Calculations on the reaction Br(g) → Br(surface) on niobium (110) surface, bare before adsorption, with 4.3 × 10¹⁴ Br atoms/cm² adsorbed (0.92 nm² cell) with r2SCAN+rVV10 (remark: this method missed its lab check) yield an avg. reaction energy, zero to current coverage of -4.67 eV.

With r2SCAN+rVV10, we obtain for the reaction H2O(g) → O(surface) + H2(g) on TiSi$_2$(C54)(001), rearranged from the bare surface, at 3.8 adsorbed O per nm² (1.57 nm² cell) (remark: not checked against measurements; a rebuilt layer, which a real surface needn't reach) an avg. reaction energy, zero to current coverage of -1.76 eV.

Calculations on the reaction OH(surface) + HBr(g) → Br(surface) + H2O(g) on hydroxylated bixbyite Y$_2$O$_3$ (111) slab, 3.1 bridging OH per nm², 2.1 OH per nm² replaced by Br (1.94 nm² cell) with rev-vdW-DF2//r2SCAN+rVV10 (remark: not checked against measurements) yield an avg. reaction energy, zero to current coverage of -0.90 eV and a mean reaction energy between 1.0 nm⁻² and this coverage of -0.71 eV.

With RPBE//r2SCAN+rVV10, we obtain for the reaction 1/2 N2(g) → N(surface) on rhodium (111) surface, bare before adsorption, with 16.1 × 10¹⁴ N atoms/cm² adsorbed (0.75 nm² cell) (remark: r2SCAN+rVV10 missed its lab check; a rebuilt layer, which a real surface needn't reach; r2SCAN+rVV10's magnetism here may be an artefact) an avg. reaction energy, zero to current coverage of 0.92 eV and a mean reaction energy between 12.1 nm⁻² and this coverage of 1.32 eV.

Calculations on the reaction HCl(g) → Cl(surface) + 1/2 H2(g) on initially bare Au(100), after adsorbing 5.9 Cl per nm² (1.34 nm² cell) with r2SCAN+rVV10 (remark: this method missed its lab check) yield an avg. reaction energy, zero to current coverage of -0.53 eV.

With rev-vdW-DF2//r2SCAN+rVV10, we obtain for the reaction HF(g) → HF(surface, split or whole) on fluorinated monoclinic HfO2(001), with 7.6 bridging F per nm², after adsorbing 5.7 HF per nm² (1.05 nm² cell) (remark: not checked against measurements; a rebuilt layer, which a real surface needn't reach; the starting surface has a lower form) an avg. reaction energy, zero to current coverage of -1.35 eV and a mean reaction energy between 3.8 nm⁻² and this coverage of -1.06 eV.

With rev-vdW-DF2//r2SCAN+rVV10, we obtain for the reaction S(g) → S(surface) on Si(100) slab with S surface coverage of 1.7 atoms per square nanometre, built from the bare p(2×2) surface with buckled dimers (1.18 nm² cell) (remark: r2SCAN+rVV10 missed its lab check on metals) an avg. reaction energy, zero to current coverage of -4.80 eV.

With RPBE//r2SCAN+rVV10, we obtain for the reaction H2S(g) → S(surface) + H2(g) on iridium (100) surface, bare before adsorption, with 6.8 × 10¹⁴ S atoms/cm² adsorbed (1.18 nm² cell) (remark: r2SCAN+rVV10 missed its lab check) an avg. reaction energy, zero to current coverage of -2.01 eV.